r2SCAN gives Ca2PdP3 (space group Fmmm) an average partial charge on calcium by Bader partitioning of 1.44 e, an average partial charge on palladium by Bader partitioning of -0.63 e and an average partial charge on phosphorus by Bader partitioning of -0.75 e.

r2SCAN predicts that Cr2Al (space group I4/mmm) has an average partial charge on chromium by Bader partitioning of -0.22 e and an average partial charge on aluminum by Bader partitioning of 0.44 e.